Computed values

Calculations on CsCuBrCl (space group Cmcm) with r2SCAN+rVV10 yield a main component V_zz of the EFG tensor at Cs of 4.75 ×10²¹ V/m², an EFG asymmetry parameter η at the Cs site of 0.01, a magnitude of the Cs quadrupole coupling constant of 0.394 MHz, a highest-frequency Cs NQR line of 0.084 MHz, a main component V_zz of the EFG tensor at Cu of -0.99 ×10²¹ V/m² and an EFG asymmetry parameter η at the Cu site of 0.02. Experimentally, Li3N (P6/mmm) has a band gap of 2.2 eV (300 K). Calculations on beta-Li3N with HSE06 yield a computed band-gap energy of 2.3 eV. With r2SCAN, we obtain for La2Pd4AgGe3 (space group No. 115) a mean net atomic charge of La from Bader analysis of 1.64 e, a mean net atomic charge of Pd from Bader analysis of -0.69 e, a mean net atomic charge of Ag from Bader analysis of -0.19 e and a mean net atomic charge of Ge from Bader analysis of -0.11 e. Calculations on Rb2Si2O5 (space group No. 15) with r2SCAN yield a dE_g/dP of 141 meV/GPa, a computed dE_g/d ln V of -4.75 eV, a computed derivative of the smallest direct gap with respect to ln V of -4.75 eV and a bulk modulus −V(∂P/∂V) of 33.7 GPa. With r2SCAN, we obtain for NbPd7Pt4 (space group No. 2) a mean net atomic charge of Nb from Bader analysis of 1.66 e, a mean net atomic charge of Pd from Bader analysis of -0.07 e and a mean net atomic charge of Pt from Bader analysis of -0.30 e. Calculations on CuPtPSe2 (space group No. 36) with r2SCAN yield a main component V_zz of the EFG tensor at Cu of 2.09 ×10²¹ V/m², an EFG asymmetry parameter η at the Cu site of 0.87, a magnitude of the Cu quadrupole coupling constant of 11.1 MHz, a highest-frequency Cu NQR line of 6.21 MHz, a main component V_zz of the EFG tensor at P of 6.00 ×10²¹ V/m² and an EFG asymmetry parameter η at the P site of 0.06. Calculations on Rb3CuMn2Cl9 (space group C2/m) with r2SCAN+U yield a main component V_zz of the EFG tensor at Cu of -13.8 ×10²¹ V/m², an EFG asymmetry parameter η at the Cu site of 0.01, a magnitude of the Cu quadrupole coupling constant of 73.4 MHz, a highest-frequency Cu NQR line of 36.7 MHz, a main component V_zz of the EFG tensor at Mn of -1.93 ×10²¹ V/m² and an EFG asymmetry parameter η at the Mn site of 0.11. With r2SCAN, we obtain for LiCa2NS (space group P4/mmm) a hole effective mass m_h* in the (001) plane of 0.62 m_0.